At the PBE level, the (110) facet of B2 FeCo (10.0 Å film) shows a DOS within ~0.2 eV of E_F of 0.637 states/eV per atom, a near-E_F spin polarization of -50.59 % and a largest on-site spin moment of 2.886 μB.

According to r2SCAN, the (101) surface of Zr2Ir (space group I4/mcm) (6.4 Å film) has a WF of 3.83 eV.

At the WC level, PbSn3S4 (space group Pm-3m, no. 221) (remark: doubtful: it includes the strain energy of another functional's geometry) shows a formation energy per atom of -0.46 eV atom⁻¹.

At the r2SCAN level, a neutral titanium-on-tin antisite (Ti_Sn) in SnTiS4 (space group I-4, no. 82) (30-atom cell, from the pure elements) shows a formation energy E_f of -2.58 eV.

According to PW91, a two-dimensional (2D) nanosheet of NbCrSe4 has a DOS within ~0.4 eV of E_F of 0.380 states/eV per atom, a near-E_F spin polarization of 4.61 % and a largest on-site spin moment of 2.758 μB.

According to r2SCAN, MoW3Te3Se5 (space group Pm, no. 6) has a DOS within ~0.4 eV of E_F of 0.233 states/eV per atom.

According to LDA, a neutral cadmium monovacancy (V_Cd) in spinel Al2CdS4 (space group Fd-3m, no. 227) (28-atom cell) has an average displacement of first-nearest-neighbor atoms away from the defect site of -0.053 Å and a largest displacement magnitude among host-lattice atoms of 0.070 Å.

At the PBEsol level, the (100) facet of ordered Si0.5Sn0.5 (space group Pmm2, no. 25) (14.7 Å film, hydrogen-capped) shows a calculated E_g of 0.72 eV.